With a mean-field microkinetic model on optB88-vdW//rev-vdW-DF2 (worse than guessing on published processes), we obtain for the thermal Ir ALD process (precursor: Ir(C2H4)2(C5H5), reactants: O$_2$ then H$_2$, substrate: Ir(100)) (doses: 10 Pa for 2 s then 100 Pa for 10 s then 100 Pa for 10 s, with 5 s purges) (remark: this model missed its lab check; the model has no sink for the precursor's carbon, so any that stays limits growth; self-limited growth) a net number of Ir atoms deposited per unit area per cycle at 100 °C of 1.8 atoms/nm², a net number of Ir atoms deposited per unit area per cycle at 200 °C of 2.0 atoms/nm² and a net number of Ir atoms deposited per unit area per cycle at 300 °C of 1.8 atoms/nm².